Calculated properties

ordered Hf0.5Zr0.5S2, nanosheet, +2% biaxial strain in its plane / LAK / electron affinity 5.05 eV
Hf2ZrSe6, nanosheet / DFT-PBEsol / electron affinity 5.10 eV
GeBi2Te4, sheet, +2% uniaxial strain along a shortest lattice vector / PBE0@PBE (remark: doubtful) / electron affinity 4.00 eV
ZrS2, sheet / DFT-PBEsol / electron affinity 5.35 eV
Bi3SbTe6, sheet, +1.6% biaxial strain in its plane / MS2 / electron affinity 4.61 eV
MoSeTe, nanosheet, +1% biaxial strain in its plane / LAK (remark: doubtful) / electron affinity 4.55 eV
HfSe2, sheet / DFT (r2SCAN) / electron affinity 4.90 eV
HgAu2SiS4, nanosheet / DFT-PBE / electron affinity 4.53 eV
ordered GaTe0.25Se0.5S0.25, nanosheet / PBE+D4 (remark: doubtful) / electron affinity 3.78 eV
ordered Hf0.5Zr0.5Se3, nanosheet, +1% biaxial strain in its plane / DFT (r2SCAN) (remark: doubtful) / electron affinity 4.95 eV
GeSe, sheet, +3% biaxial strain in its plane / DFT (r2SCAN) / electron affinity 3.60 eV
Sb2SeTe2, nanosheet / PBE+D3(BJ)+SOC (remark: doubtful) / electron affinity 4.81 eV